Calculated properties

Q: What does optB88-vdW//r2SCAN+rVV10 give for an inhibitor layer of bis(dimethylamino)dimethylsilane (bound by SiMe2(NMe2)2 + H* → SiC4H12N* + C2H7N) on amorphous HfO2 with 6.7 OH per nm² (1.19 nm² cell) (remark: r2SCAN+rVV10 missed its lab check on layers' densities and losses; one patch of a glass that a learned potential made; sensitive to the site)?
A: The differential reaction energy per molecule between coverages of 0 and 0.8 nm⁻² is -1.40 eV.

Task: estimate the RPBE//r2SCAN+rVV10 result for an inhibitor layer of aniline (bound by aniline → C6H6N* + ½ H2) on bare (110) face of tungsten (slab cell with a surface area of 1.48 nm²) (remark: r2SCAN+rVV10 missed its lab check on layers' densities and losses; the full layer's count is a toss-up).
Answer: differential reaction energy per molecule between coverages of 1.3 and 2 nm⁻² -0.07 eV and differential reaction energy per molecule between coverages of 2 and 2.7 nm⁻² 0.26 eV

Q: What does rev-vdW-DF2//r2SCAN+rVV10 give for an inhibitor layer of pentanenitrile (bound by BuCN → C5H8N* + ½ H2) on bare Ru(0001) (1.57 nm² cell) (remark: r2SCAN+rVV10 missed its lab check on layers' densities and losses)?
A: The differential reaction energy per molecule between coverages of 0 and 0.6 nm⁻² is -1.51 eV, the differential reaction energy per molecule between coverages of 0.6 and 1.3 nm⁻² is -1.39 eV, the differential reaction energy per molecule between coverages of 1.3 and 1.9 nm⁻² is -1.17 eV, the differential reaction energy per molecule between coverages of 1.9 and 2.5 nm⁻² is -0.89 eV and the differential reaction energy per molecule between coverages of 2.5 and 3.2 nm⁻² is 0.57 eV.

Q: What does BEEF-vdW on rev-vdW-DF2 geometries give for an ordered monolayer of the silanetriol C10H7F17O3Si (O-H* + R-Si(OH)3 → O-Si(OH)2R* + H2O, R = 1H,1H,2H,2H-perfluorodecyl) on OH-terminated α-quartz SiO2(0001) with 9.7 geminal OH groups per nm² (remark: not checked against measurements; the silanes aren't cross-linked; a small difference, which magnifies errors)?
A: The reaction energy per additional molecule as coverage goes from 2.44 to 3.25 nm⁻² (negative if favourable) is -0.2 eV.

Q: What does BEEF-vdW on rev-vdW-DF2 geometries give for an ordered monolayer of the phosphonic acid C18H39O3P (R-PO(OH)2 → RPO3H* + H*, R = octadecyl, H* on a surface anion) on clean (001) surface of monoclinic WO3 (remark: not checked against measurements; a small difference, which magnifies errors; at one density or more, protons moved, so the layer isn't quite the equation's product)?
A: The reaction energy per additional molecule as coverage goes from 1.84 to 3.69 nm⁻² (negative if favourable) is -2.2 eV.

Q: What does r2SCAN+rVV10 on rev-vdW-DF2 geometries give for an ordered monolayer of the thiol C11H24S (R-SH → RS* + ½ H2, R = undecyl) on Pt(111) (clean surface) (remark: not checked against measurements; a small difference, which magnifies errors)?
A: The reaction energy per additional molecule as coverage goes from 3.75 to 4.28 nm⁻² (negative if favourable) is -1.9 eV and the reaction energy per additional molecule as coverage goes from 4.28 to 5.00 nm⁻² (negative if favourable) is -1.6 eV.

Q: What does optB88-vdW//r2SCAN+rVV10 give for an inhibitor layer of 1,2,4-triazole (bound by triazole → C2H2N3* + ½ H2) on bare (111) face of copper (slab cell with a surface area of 1.48 nm²) (remark: r2SCAN+rVV10 missed its lab check on layers' densities and losses)?
A: The differential reaction energy per molecule between coverages of 4 and 4.7 nm⁻² is -0.82 eV, the differential reaction energy per molecule between coverages of 4.7 and 5.4 nm⁻² is -0.24 eV and the differential reaction energy per molecule between coverages of 5.4 and 6.1 nm⁻² is 0.25 eV.

Q: What does optB88-vdW on rev-vdW-DF2 geometries give for an ordered monolayer of the phosphonic acid C18H39O3P (R-PO(OH)2 → RPO3H* + H*, R = octadecyl, H* on a surface anion) on bare rutile SnO2(110) (remark: not checked against measurements; sensitive to the slab's thickness; a small difference, which magnifies errors; at one density or more, a proton has passed between the heads, so the equation gives their average form; at one density or more, protons moved, so the layer isn't quite the equation's product)?
A: The reaction energy per additional molecule as coverage goes from 2.33 to 3.11 nm⁻² (negative if favourable) is -4.3 eV.

Q: What does optB88-vdW on rev-vdW-DF2 geometries give for an ordered monolayer of the phosphonic acid C10H6F17O3P (R-PO(OH)2 → RPO3* + H2, R = 1H,1H,2H,2H-perfluorodecyl) on Mo(110) (clean surface) (remark: not checked against measurements; a small difference, which magnifies errors)?
A: The reaction energy per additional molecule as coverage goes from 2.38 to 2.86 nm⁻² (negative if favourable) is -5.0 eV and the reaction energy per additional molecule as coverage goes from 2.86 to 3.58 nm⁻² (negative if favourable) is -4.8 eV.

Q: What does HSE06-D3(BJ)//r2SCAN+rVV10 give for an inhibitor layer of ethanethiol (bound by EtSH + OH* → C2H5S* + H2O) on amorphous Al2O3 with 7.2 OH per nm² (1.11 nm² cell) (remark: r2SCAN+rVV10 missed its lab check on layers' densities and losses; one patch of a glass that a learned potential made; the full layer is unfavourable at 200 °C and 100 Pa; the slab has a lower form)?
A: The differential reaction energy per molecule between coverages of 3.6 and 4.5 nm⁻² is 0.07 eV and the differential reaction energy per molecule between coverages of 4.5 and 5.4 nm⁻² is 0.54 eV.

Q: What does BEEF-vdW on rev-vdW-DF2 geometries give for an ordered monolayer of the thiol C2H6S (R-SH → RS* + H*, R = ethyl, H* on a surface anion) on bare (111) surface of Cu2O (remark: not checked against measurements; a non-stoichiometric surface may be more stable; a small difference, which magnifies errors; at one density or more, the molecules pull a cation off the surface, and may etch it; at one density or more, includes a rearrangement of the surface)?
A: The reaction energy per additional molecule as coverage goes from 3.23 to 4.84 nm⁻² (negative if favourable) is -1.6 eV.

Task: estimate the BEEF-vdW on rev-vdW-DF2 geometries result for an ordered monolayer of the amine C4H11N (R-NH2 → RNH2*, R = butyl) on TiO2(101) (anatase, clean surface) (remark: not checked against measurements; a small difference, which magnifies errors).
Answer: reaction energy per additional molecule as coverage goes from 2.58 to 3.45 nm⁻² (negative if favourable) -1.1 eV and reaction energy per additional molecule as coverage goes from 3.45 to 5.17 nm⁻² (negative if favourable) -0.8 eV